Computed values

trimethylsilylated α-cristobalite SiO2(101) (2.4 OSiMe3/nm², 2.4 OH/nm²), band of the symmetric C-H stretch of CH3 bonded to Si (the higher in wavenumber of 2 such; 2 modes per cell) at the reacting site after the step O-H* + HfCl4 → O-HfCl3* + HCl, 1.6 nm² supercell by r2SCAN+rVV10 (remark: not checked against measurements; one of several forms of this termination; the product may have lower forms) -> infrared intensity (per cell, field normal to the surface) 3.2 km/mol